First-principles data

Rh5Pt6Cu intermetallic (Immm) | r²SCAN | Rh 4d orbital occupancy per atom: 8.2 | band center ε_4d − EF of occupied Rh states: -2.79 eV | Pt 5d orbital occupancy per atom: 8.9 | band center ε_5d − EF of occupied Pt states: -3.74 eV | Cu 3d orbital occupancy per atom: 9.7 | band center ε_3d − EF of occupied Cu states: -2.42 eV
C2H5CdN3O5S (P-1) | r2SCAN+rVV10 | Cd 4d orbital occupancy per atom: 10 | cadmium 4d band centre (filled states only, valence band top at zero): -5.85 eV | C 2p orbital occupancy per atom: 2.5 | carbon 2p band centre (filled states only, valence band top at zero): -5.10 eV | O 2p orbital occupancy per atom: 5.0 | oxygen 2p band centre (filled states only, valence band top at zero): -2.81 eV
strontium rhodium tin arsenide Sr2Rh4Sn3As (P-4m2) | r²SCAN | As 4s orbital occupancy per atom: 1.7 | band center ε_4s − EF of occupied As states: -11.45 eV | As 4p orbital occupancy per atom: 3.7 | band center ε_4p − EF of occupied As states: -3.64 eV
Sr2AgAu6Zn intermetallic (C2/m) | r²SCAN | Ag 4d orbital occupancy per atom: 9.9 | band center ε_4d − EF of occupied Ag states: -4.86 eV | Au 5d orbital occupancy per atom: 9.8 | band center ε_5d − EF of occupied Au states: -4.56 eV | Zn 3d orbital occupancy per atom: 10 | band center ε_3d − EF of occupied Zn states: -7.61 eV
Mg3Cu8Ga intermetallic (R3m) | r²SCAN | Cu 3d orbital occupancy per atom: 9.8 | band center ε_3d − EF of occupied Cu states: -3.15 eV | Ga 4s orbital occupancy per atom: 1.5 | band center ε_4s − EF of occupied Ga states: -6.18 eV | Ga 4p orbital occupancy per atom: 3.0 | band center ε_4p − EF of occupied Ga states: -3.33 eV
SrIrBN (P4/nmm) | r²SCAN | Ir 5d orbital occupancy per atom: 8.0 | band center ε_5d − EF of occupied Ir states: -2.66 eV | B 2p orbital occupancy per atom: 2.1 | band center ε_2p − EF of occupied B states: -4.46 eV | N 2p orbital occupancy per atom: 4.4 | band center ε_2p − EF of occupied N states: -2.61 eV
Y6GaTe3Se2 (C2/m) | r2SCAN+rVV10 | Y 4d orbital occupancy per atom: 2.1 | band center ε_4d − EF of occupied Y states: -3.21 eV | Ga 4s orbital occupancy per atom: 1.2 | band center ε_4s − EF of occupied Ga states: -6.41 eV | Ga 4p orbital occupancy per atom: 2.6 | band center ε_4p − EF of occupied Ga states: -1.51 eV
yttrium silver nickel fluoride YAgNiF6 (P-31c) | r2SCAN+U | Ag 4d orbital occupancy per atom: 10 | silver 4d band centre (filled states only, valence band top at zero): -0.58 eV | Y 4d orbital occupancy per atom: 0.9 | yttrium 4d band centre (filled states only, valence band top at zero): -4.72 eV | Ni 3d orbital occupancy per atom: 8.1 | nickel 3d band centre (filled states only, valence band top at zero): -2.85 eV
TaNb3V intermetallic (C2/m) | r²SCAN | Ta 5d orbital occupancy per atom: 3.9 | band center ε_5d − EF of occupied Ta states: -1.76 eV | Nb 4d orbital occupancy per atom: 4.3 | band center ε_4d − EF of occupied Nb states: -1.77 eV | V 3d orbital occupancy per atom: 3.8 | band center ε_3d − EF of occupied V states: -1.48 eV
strontium tungsten oxide Sr5W3O14 (Cc) | r²SCAN | W 5d orbital occupancy per atom: 3.0 | tungsten 5d band centre (filled states only, valence band top at zero): -4.26 eV | O 2p orbital occupancy per atom: 5.0 | oxygen 2p band centre (filled states only, valence band top at zero): -2.21 eV
K2ThTe3O12 (Pnma) | r²SCAN | K 3p orbital occupancy per atom: 6.0 | potassium 3p band centre (filled states only, valence band top at zero): -10.77 eV | Th 6d orbital occupancy per atom: 1.3 | thorium 6d band centre (filled states only, valence band top at zero): -2.75 eV | Th 5f orbital occupancy per atom: 0.6 | thorium 5f band centre (filled states only, valence band top at zero): -1.37 eV
MgNi2-type ZrFe2 | r²SCAN | Zr 4d orbital occupancy per atom: 3.2 | band center ε_4d − EF of occupied Zr states: -2.29 eV | Fe 3d orbital occupancy per atom: 6.7 | band center ε_3d − EF of occupied Fe states: -2.57 eV
CuGa2(SeO3)4 (P21/c) | r2SCAN+U+rVV10 | Cu 3d orbital occupancy per atom: 9.2 | copper 3d band centre (filled states only, valence band top at zero): -3.09 eV | Ga 4s orbital occupancy per atom: 0.5 | gallium 4s band centre (filled states only, valence band top at zero): -6.75 eV | Ga 4p orbital occupancy per atom: 0.8 | gallium 4p band centre (filled states only, valence band top at zero): -4.66 eV
SrIn3Ga intermetallic (I4mm) | r²SCAN | In 5s orbital occupancy per atom: 1.1 | band center ε_5s − EF of occupied In states: -5.83 eV | In 5p orbital occupancy per atom: 2.2 | band center ε_5p − EF of occupied In states: -3.26 eV | Ga 4s orbital occupancy per atom: 1.1 | band center ε_4s − EF of occupied Ga states: -6.84 eV
Tl2SrV3F12 (C2/m) | r2SCAN+U | F 2p orbital occupancy per atom: 5.6 | band center ε_2p − EF of occupied F states: -6.40 eV
antiferroelectric potassium cyanide | r²SCAN | K 3p orbital occupancy per atom: 6.0 | potassium 3p band centre (filled states only, valence band top at zero): -10.96 eV | C 2p orbital occupancy per atom: 2.5 | carbon 2p band centre (filled states only, valence band top at zero): -1.21 eV | N 2p orbital occupancy per atom: 3.7 | nitrogen 2p band centre (filled states only, valence band top at zero): -1.89 eV
Sr2Au3Al4Sb (P-4m2) | r²SCAN | Au 5d orbital occupancy per atom: 9.6 | band center ε_5d − EF of occupied Au states: -5.32 eV | Al 3p orbital occupancy per atom: 2.5 | band center ε_3p − EF of occupied Al states: -3.10 eV | Sb 5s orbital occupancy per atom: 1.6 | band center ε_5s − EF of occupied Sb states: -9.91 eV
C20H20MnN2O8 (P-1) | r2SCAN+rVV10 | N 2p orbital occupancy per atom: 3.2 | nitrogen 2p band centre (filled states only, valence band top at zero): -5.46 eV | H 1s orbital occupancy per atom: 0.6 | hydrogen 1s band centre (filled states only, valence band top at zero): -7.35 eV | Mn 3d orbital occupancy per atom: 5.2 | manganese 3d band centre (filled states only, valence band top at zero): -1.85 eV
RhPd2Bi intermetallic (P4/mmm) | r²SCAN | Rh 4d orbital occupancy per atom: 8.5 | band center ε_4d − EF of occupied Rh states: -2.06 eV | Pd 4d orbital occupancy per atom: 9.3 | band center ε_4d − EF of occupied Pd states: -2.91 eV | Bi 6s orbital occupancy per atom: 1.7 | band center ε_6s − EF of occupied Bi states: -11.58 eV
K2ZrSnTe4 (P2/m) | r2SCAN+rVV10 | Sn 5p orbital occupancy per atom: 1.9 | Te 5s orbital occupancy per atom: 1.8 | band center ε_5s − EF of occupied Te states: -11.26 eV | Te 5p orbital occupancy per atom: 4.7 | band center ε_5p − EF of occupied Te states: -2.73 eV
C7H8O2S2 (P21/c) | r2SCAN+rVV10 | S 3p orbital occupancy per atom: 2.9 | sulfur 3p band centre (filled states only, valence band top at zero): -3.88 eV
Sc3Rh2Ga4 intermetallic (C2/m) | r²SCAN | Ga 4p orbital occupancy per atom: 2.3 | band center ε_4p − EF of occupied Ga states: -2.82 eV
CuSbTe (Pnma) | r2SCAN+rVV10 | Cu 3d orbital occupancy per atom: 9.8 | band center ε_3d − EF of occupied Cu states: -3.10 eV | Sb 5s orbital occupancy per atom: 1.8 | band center ε_5s − EF of occupied Sb states: -10.12 eV | Sb 5p orbital occupancy per atom: 3.2 | band center ε_5p − EF of occupied Sb states: -4.02 eV
zirconium cobalt silicide Zr2Co3Si (P63/mmc) | r²SCAN | Zr 4d orbital occupancy per atom: 3.2 | band center ε_4d − EF of occupied Zr states: -2.55 eV | Co 3d orbital occupancy per atom: 7.9 | band center ε_3d − EF of occupied Co states: -1.81 eV | Si 3p orbital occupancy per atom: 3.1 | band center ε_3p − EF of occupied Si states: -3.97 eV
Ag12TeO7 (R-3) | r²SCAN | Ag 4d orbital occupancy per atom: 9.8 | band center ε_4d − EF of occupied Ag states: -3.54 eV | Te 5s orbital occupancy per atom: 0.7 | band center ε_5s − EF of occupied Te states: -10.48 eV | Te 5p orbital occupancy per atom: 1.3 | band center ε_5p − EF of occupied Te states: -6.40 eV
La12Co6Ga intermetallic (Im-3) | r²SCAN | Ga 4s orbital occupancy per atom: 1.4 | band center ε_4s − EF of occupied Ga states: -5.68 eV | Ga 4p orbital occupancy per atom: 2.2 | band center ε_4p − EF of occupied Ga states: -1.09 eV
CaAg2Zn intermetallic (Pnma) | r²SCAN | Ag 4d orbital occupancy per atom: 9.9 | band center ε_4d − EF of occupied Ag states: -5.02 eV | Zn 3d orbital occupancy per atom: 10 | band center ε_3d − EF of occupied Zn states: -7.57 eV
LaAg2Al5 intermetallic (Immm) | r²SCAN | La 5d orbital occupancy per atom: 2.2 | band center ε_5d − EF of occupied La states: -2.42 eV | La 4f orbital occupancy per atom: 0.2 | band center ε_4f − EF of occupied La states: -1.45 eV | Ag 4d orbital occupancy per atom: 9.7 | band center ε_4d − EF of occupied Ag states: -6.37 eV
Co5Pt intermetallic (Cmmm) | r²SCAN | Co 3d orbital occupancy per atom: 7.7 | band center ε_3d − EF of occupied Co states: -2.91 eV | Pt 5d orbital occupancy per atom: 9.1 | band center ε_5d − EF of occupied Pt states: -4.25 eV
Cu10Al3 intermetallic (P63/m) | r²SCAN | Cu 3d orbital occupancy per atom: 9.7 | band center ε_3d − EF of occupied Cu states: -3.50 eV | Al 3p orbital occupancy per atom: 2.8 | band center ε_3p − EF of occupied Al states: -4.05 eV
La2PdAl intermetallic (R3m) | r²SCAN | Al 3p orbital occupancy per atom: 2.1 | band center ε_3p − EF of occupied Al states: -1.87 eV
ScZn2Al intermetallic (Cmcm) | r²SCAN | Sc 3d orbital occupancy per atom: 2.3 | band center ε_3d − EF of occupied Sc states: -1.80 eV | Zn 3d orbital occupancy per atom: 9.9 | band center ε_3d − EF of occupied Zn states: -7.62 eV | Al 3p orbital occupancy per atom: 3.0 | band center ε_3p − EF of occupied Al states: -3.21 eV